## CsMnInCl6 (P312)
HSE06 results
formation energy: -1.6 eV per atom

## Ag2GaBO4 (I-4)
PBEsol results
remark: doubtful
mean electronic relative permittivity: 5.365
long-wavelength refractive index (mean over directions): 2.316

## Ti4SiBi2 (I4/mcm), (101) surface, 8.9 Å thick film
HSEsol results
density of states within about 0.2 eV of the Fermi level: 0.627 states/eV per atom

## Zr4GaSi (I422), point defect Li_Ga, 1/4 substitution
PBEsol results
substitution energy: 2.5 eV